Simulation summary

1. diamond cubic Si (Fd-3m), Ge on Si's site next to a vacancy of Si, in its lowest form at each charge: DD-r²SCAN (remark: the spin is unsure) (+/0) thermodynamic transition level above the valence band edge 0.21 eV, pressure coefficient of ε(+1/0) − EV -76 meV/GPa, d[EC − ε(+1/0)]/dP 59 meV/GPa
2. zinc-blende carborundum, Er at the Si position (ErSi): G0W0@r²SCAN + r²SCAN relaxation energies (remark: not converged with the cell's size; not checked against measurements; 4f levels left out) (0/-) thermodynamic transition level above the valence band edge 1.08 eV
3. oxygen interstitial defect in amorphous In-Ga-Zn oxide of metal composition In:Ga:Zn = 1:3:6, site that at defect charge 0 hosts a peroxo group, with two O–Zn bonds of 1.96 and 1.98 Å from one O and two of 2.01 and 2.07 Å from the other: hybrid DFT (HSE06) (remark: a learned potential made the glass; not checked against measurements, and a related check on crystals missed; one site in one model; includes a lasting rearrangement of the glass) (0/2-) thermodynamic transition level above the valence band edge 1.62 eV
4. wurtzite aluminium nitride (P6₃mc), Mg at the Al position next to an Al-site vacancy (MgAl–VAl), lowest-energy structure taken separately for each charge: DD-r²SCAN (remark: the spin is unsure; its two charges lie on unlike sites or axes; not checked against measurements) (0/-) thermodynamic transition level above the valence band edge 2.10 eV, pressure coefficient of ε(0/-1) − EV -8 meV/GPa, d[EC − ε(0/-1)]/dP 52 meV/GPa
5. SH substituting for Se in freestanding single-layer InSe: r²SCAN+rVV10 (remark: depends on the cell's size; one charge is never the lowest in HSE06 (negative U); such values missed their lab check) (0/-) thermodynamic transition level above the valence band edge 1.18 eV, (0/-) thermodynamic transition level below the conduction band edge 0.89 eV, vacuum-aligned ε(0/-1) -5.09 eV
6. carbon (C) (Fd-3m), substitutional O (OC), lowest-energy structure taken separately for each charge: DFT (r2SCAN) (remark: the spin is unsure) (0/-) thermodynamic transition level above the valence band edge 3.55 eV, pressure coefficient of ε(0/-1) − EV 4 meV/GPa, d[EC − ε(0/-1)]/dP 1 meV/GPa [measured: C60 (Fm-3m): defect level below the conduction band = 0.3 eV (film, for O, acceptor-like recombination centre)]
7. β-Ga2O3 (C2/m), Ag on Ga's site, on the Ga site with 6 O neighbours at a mean 2.00 Å, net spin 0 μB at charge +2 and 1 μB at charge +1: hybrid DFT (HSE06) (2+/+) thermodynamic transition level above the valence band edge 0.35 eV, (2+/+) thermodynamic transition level below the conduction band edge 3.86 eV
8. YAl₃N₄ (Cm), As at the N position (AsN), ordered alloy, Wyckoff position 2a, coordinated by 4 Al at an average distance of 2.02 Å: G0W0@r²SCAN + r²SCAN relaxation energies (remark: a lower state may be missing; an unsure finite-size correction; a charge may not be stable; the host's gap may be too narrow; not converged with the cell's size; not checked against measurements) (3+/2+) thermodynamic transition level above the valence band edge 0.39 eV
9. vacancy of Se beside a vacancy of Se across the layer in free-standing monolayer GeSe (puckered): hybrid DFT (HSE06) (remark: the same atoms are lower as another defect; such values missed their lab check) (+/0) thermodynamic transition level above the valence band edge 0.15 eV, (+/0) thermodynamic transition level below the conduction band edge 1.76 eV, vacuum-aligned ε(+1/0) -4.97 eV, (0/-) thermodynamic transition level above the valence band edge 1.43 eV, (0/-) thermodynamic transition level below the conduction band edge 0.47 eV, vacuum-aligned ε(0/-1) -3.68 eV
10. tungstenite (tungsten disulphide) (P6₃/mmc), Sn at the S position (SnS): r²SCAN+rVV10 with HSE06 band edges (remark: a charge may not be stable) (+/0) thermodynamic transition level above the valence band edge 0.07 eV, (+/0) thermodynamic transition level below the conduction band edge 1.51 eV
11. fluorite calcium difluoride, W in an interstitial position (Wᵢ): hybrid DFT (HSE06) (remark: a lower state may be missing; spin-orbit coupling matters here, and is left out; less sure for a partly filled d or f shell; the host's gap may be too narrow; this method missed its lab check) (4+/3+) thermodynamic transition level above the valence band edge 3.58 eV, (4+/3+) thermodynamic transition level below the conduction band edge 5.86 eV, (3+/2+) thermodynamic transition level above the valence band edge 4.74 eV, (3+/2+) thermodynamic transition level below the conduction band edge 4.71 eV, (2+/+) thermodynamic transition level above the valence band edge 7.35 eV, (2+/+) thermodynamic transition level below the conduction band edge 2.09 eV
12. β-trisilicon tetranitride, Fe at the Si position (FeSi), overall spin moment 5 μB when the defect charge is -1, 4 μB when it is -2: HISS (remark: this method missed its lab check) (-/2-) thermodynamic transition level above the valence band edge 3.92 eV, (-/2-) thermodynamic transition level below the conduction band edge 2.71 eV
13. adatom of F on the Se face of free-standing Janus 2H-MoSSe monolayer: dielectric-dependent range-separated hybrid r²SCAN (remark: such values missed their lab check) (+/0) thermodynamic transition level above the valence band edge 0.51 eV, (+/0) thermodynamic transition level below the conduction band edge 2.09 eV, vacuum-aligned ε(+1/0) -5.83 eV, (0/-) thermodynamic transition level above the valence band edge 1.10 eV, (0/-) thermodynamic transition level below the conduction band edge 1.49 eV, vacuum-aligned ε(0/-1) -5.23 eV
14. Fe_S in free-standing monolayer 2H-MoS₂: dielectric-dependent range-separated hybrid r²SCAN (remark: such values missed their lab check) (+/0) thermodynamic transition level above the valence band edge 1.13 eV, (+/0) thermodynamic transition level below the conduction band edge 1.62 eV, vacuum-aligned ε(+1/0) -5.52 eV, (0/-) thermodynamic transition level above the valence band edge 2.14 eV, (0/-) thermodynamic transition level below the conduction band edge 0.62 eV, vacuum-aligned ε(0/-1) -4.52 eV
15. N occupying the oxygen site in amorphous 2:3:1 In-Ga-Zn oxide, site average: DFT (r2SCAN) (remark: a learned potential made the glass; not checked against measurements, and a related check on crystals missed) (+/-) thermodynamic transition level above the valence band edge 0.69 eV
16. baddeleyite-type hafnium dioxide, W at the Hf position next to an O-site vacancy (WHf–VO), lowest-energy structure taken separately for each charge: DFT (r2SCAN) (remark: its two charges lie on unlike sites or axes; not checked against measurements) (0/-) thermodynamic transition level above the valence band edge 3.85 eV, pressure coefficient of ε(0/-1) − EV 29 meV/GPa, d[EC − ε(0/-1)]/dP -24 meV/GPa